Simulation summary

Within MACE-MPA-0 (machine-learned potential), Pd₂InAl intermetallic (space group P4/mmm, no. 123) is found to have a formation energy of -0.70 eV per atom.
Within DD-PBE0, beta-TeO₃ is found to have a calculated smallest direct gap of 3.216 eV.
In2PSb (space group R3m) was studied in PET-MAD-S 1.6 (machine-learned potential), where its lowest optical phonon at the zone centre (negative if imaginary) equals 30.38 cm⁻¹.
Within r²SCAN+D3(BJ), thallium niobium oxide (TlNbO₃) (space group R3m, no. 160) is found to have an electron effective mass of 1.06 electron masses.
Within HSE06 hybrid DFT, lithium silver chloride (LiAg₄Cl₅) (space group I4/m, no. 87) is found to have an electron effective mass of 0.32 electron masses.
Within DFT (PBEsol), W₂Nb₂CN₃ (space group Amm2, no. 38) is found to have a density of states within about 0.2 eV of the Fermi level of 0.270 states/eV per atom, a shear modulus (Hill average) of 248.2 GPa, a Young's modulus (Hill average) of 609.6 GPa, a Poisson's ratio (Hill average) of 0.228, a longitudinal speed of sound in a polycrystal of 7.621 km/s and a transverse speed of sound in a polycrystal of 4.523 km/s.
Within PET-OMAD-S (machine-learned potential), Ba2SnS3 (space group P-3m1) is found to have an elastic constant C44 of 37.65 GPa, a Poisson's ratio (Hill average) of 0.292, a longitudinal speed of sound in a polycrystal of 4.196 km/s, a transverse speed of sound in a polycrystal of 2.276 km/s and an elastic Debye temperature of 245.2 K.
BeCN₂ (space group I-4m2, no. 119) was studied in DFT-LDA, where its static dielectric constant equals 6.4.